Calculated properties

Task: estimate the GGA-PBEsol result for C1 N3 Ti4 in Pmmm (+4.5% biaxial strain parallel to (001)).
Answer: density of states within about 0.2 eV of the Fermi level 0.387 states/eV per atom, energy relative to the unstrained cell 65.33 meV/atom and mean in-plane stress, positive in tension 23.68 GPa

Q: What does DFT-LDA give for SbTe4 in P4/mcc (on the lattice of NbTe4) (remark: doubtful)?
A: The density of states within about 0.2 eV of the Fermi level is 0.713 states/eV per atom.

Q: What does GGA-PBEsol give for BaLi2 in P6/mmm?
A: The density of states within about 0.2 eV of the Fermi level is 0.748 states/eV per atom and the mean Fermi velocity is 4.309 10⁵ m/s.

Q: What does r²SCAN give for Al1 Ga1 Sr1 in P-6m2?
A: The density of states within about 0.2 eV of the Fermi level is 0.441 states/eV per atom and the mean Fermi velocity is 5.314 10⁵ m/s.

Q: What does DFT-LDA give for H1 Ni1 O2 in Cmcm (fixed HFeO$_2$ cell)?
A: The density of states within about 0.2 eV of the Fermi level is 0.427 states/eV per atom.

Q: What does RPBE give for cubic MoC in Fm-3m (at a pressure of 3 GPa)?
A: The density of states within about 0.2 eV of the Fermi level is 0.644 states/eV per atom and the mean Fermi velocity is 5.802 10⁵ m/s.

Task: estimate the GGA-PBEsol result for hexagonal Pt$_2$Si (at a pressure of 5 GPa).
Answer: density of states within about 0.2 eV of the Fermi level 0.211 states/eV per atom

Task: estimate the DFT-LDA result for Al1 As1 Ga3 Sb3 in P3m1.
Answer: density of states within about 0.2 eV of the Fermi level 0.043 states/eV per atom

Task: estimate the GGA-PBE result for Bi1 Pd4 Si1 Y4 in P4/m.
Answer: density of states within about 0.2 eV of the Fermi level 0.595 states/eV per atom

Q: What does GGA-PBE give for Ni1 Sb1 in Fm-3m?
A: The density of states within about 0.2 eV of the Fermi level is 0.657 states/eV per atom, the mean Fermi velocity is 8.519 10⁵ m/s and the energy relative to the P63/mmc structure is 270.8 meV/atom.

Q: What does GGA-PBEsol give for Co2 Ge1 Pt2 Si1 in P-6m2?
A: The density of states within about 0.2 eV of the Fermi level is 0.698 states/eV per atom, the spin polarisation near the Fermi level is -13.70 % and the largest spin moment on one atom is 0.729 μB.

Task: estimate the GGA-PBEsol result for Ti2HgC2 in P4mm.
Answer: density of states within about 0.2 eV of the Fermi level 0.291 states/eV per atom